orthorhombic Cu3Te2S in Cmcm, no. 63 was studied in DFT-r2SCAN, where its mean atomic volume equals 21 Å³ per atom.
monoclinic Sr2NiAs2 (strontium nickel arsenide) in C2/m, no. 12 was studied in DFT-r2SCAN, where its reflectance (λ = 450 nm) equals 34 %, its reflectance (λ = 550 nm) equals 41 %, its reflectance (λ = 633 nm) equals 39 % and its reflectance (λ = 650 nm) equals 39 %.
Within r2SCAN+U, triclinic Cu2FeAsO6 in P1, no. 1 is found to have a shortest As–O distance of 1.80 Å, a shortest Cu–O distance of 1.91 Å and a shortest Fe–O distance of 1.93 Å.
Within DFT-r2SCAN, monoclinic Sr-Zn-Al compound Sr2Zn3Al2 in C2/m, no. 12 is found to have a σ_abs/V for a small spherical nanoparticle in water at λ = 400–700 nm of 16 μm²/μm³ and a σ_abs/V for a small spherical nanoparticle in water at λ = 700–1350 nm of 5.0 μm²/μm³.
Ba4ScPu3O12 in C2/m was studied in r2SCAN+U, where its largest on-site spin moment (sphere-integrated) equals 3.49 μB.
Within r2SCAN+rVV10, Rb3Br2Cl in Immm is found to have an enthalpy of formation of -2.1 eV/atom.
Within r2SCAN + spin-orbit coupling, GaTaF6 in Fm-3m is found to have a valence-band spin splitting of 0.00 meV, an α (VB spin splitting) of 0.00 eV Å, a CB split-off energy of 0.46 eV, a conduction-band spin splitting of 0.00 meV and a CB spin-splitting coefficient α of 0.00 eV Å.
monoclinic Ag2Ni2RhO6 (silver nickel rhodium oxide) in C2/m, no. 12 was studied in r2SCAN+U, where its D(EF) equals 0.31 per eV per atom.